Computed values

Fe_6 cluster on the clean m-HfO2(-111) surface, lowest-energy structure found, unreacted with the surface / rev-vdW-DF2 (remark: the same calculation in r2SCAN+rVV10 missed its lab check) / energy per atom relative to the bulk metal: 1.70 eV / binding energy per atom against free atoms (positive if bound): 3.33 eV / energy to split into adsorbed clusters of 4 and 2 atoms: 2.17 eV / energy to split into adsorbed clusters of 3 and 3 atoms: 2.32 eV
Ag2 on S-deficient monolayer MoS2 (freestanding, one S vacancy per 16 top S sites), lowest-energy structure found, unreacted with the surface / rev-vdW-DF2 (remark: the same calculation in r2SCAN+rVV10 missed its lab check; a much lower form may have been missed; a cluster changed between flat and heaped in this method; the flat form isn't level) / energy per atom relative to the bulk metal: 1.06 eV / binding energy per atom against free atoms (positive if bound): 1.70 eV
a 3-atom Co cluster on bare cubic TaN(100), distorted, lowest form found, unreacted with the surface / r2SCAN+rVV10 (remark: this method missed its lab check; the slab's magnetism may be an artefact; a soft, vacancy-free slab, unlike the real crystal; the reference is hcp Co, though this method puts fcc lower) / energy per atom relative to the bulk metal: 1.39 eV
2-atom Cu cluster on Si(100)-(2×1):F with one F on each dimer atom, most stable structure found, including reactions with the surface / rev-vdW-DF2 (remark: the same calculation in r2SCAN+rVV10 missed its lab check; an atom lies within the surface; it reacts with the surface, and a lower structure may well be missing) / energy per atom relative to the bulk metal: 1.33 eV / binding energy per atom against free atoms (positive if bound): 2.27 eV
Co6/Cu(111), lowest-energy structure found, unreacted with the surface / r2SCAN+rVV10 (remark: this method missed its lab check; the reference is hcp Co, though this method puts fcc lower) / energy per atom relative to the bulk metal: 1.15 eV
Cu_6 cluster on the bare buckled-dimer Ge(100) surface in its p(2×2) cell, lowest-energy structure found, unreacted with the surface / DFT-PBEsol (remark: the same calculation in r2SCAN+rVV10 missed its lab check; an atom lies within the surface) / energy per atom relative to the bulk metal: 0.65 eV / binding energy per atom against free atoms (positive if bound): 3.43 eV / energy to split into adsorbed clusters of 4 and 2 atoms: 0.12 eV / energy to split into adsorbed clusters of 3 and 3 atoms: 0.08 eV
Ni_5 on α-cristobalite SiO2(101) with 4.9 F/nm², lowest-energy structure found, unreacted with the surface / rev-vdW-DF2 (remark: the same calculation in r2SCAN+rVV10 missed its lab check) / energy per atom relative to the bulk metal: 2.28 eV
Pd3/Ta(110), lowest-energy structure found, unreacted with the surface / RPBE (remark: the same calculation in r2SCAN+rVV10 missed its lab check; this method wrongly makes the bulk metal magnetic) / energy per atom relative to the bulk metal: -1.26 eV
Au_5 cluster on TiN(111) with O at 100% of the next-layer N sites, lowest-energy structure found, unreacted with the surface / DFT-PBEsol (remark: the same calculation in r2SCAN+rVV10 missed its lab check; a larger cell may hold a lower, longer shape; an idealized termination) / energy per atom relative to the bulk metal: 1.44 eV / binding energy per atom against free atoms (positive if bound): 2.29 eV
supported Ru_6 cluster on NH2- and NH-covered β-Si3N4(10-10) (4.5 and 4.5 per nm², respectively), lowest-energy structure found, unreacted with the surface / r2SCAN+rVV10 (remark: this method missed its lab check) / energy per atom relative to the bulk metal: 2.68 eV / binding energy per atom against free atoms (positive if bound): 3.99 eV / energy to split into adsorbed clusters of 4 and 2 atoms: 4.52 eV
cluster of 5 Ir atoms on a MoSe2 monolayer, lowest-energy structure found, unreacted with the surface / r2SCAN+rVV10 (remark: this method missed its lab check) / energy per atom relative to the bulk metal: 3.04 eV / binding energy per atom against free atoms (positive if bound): 4.54 eV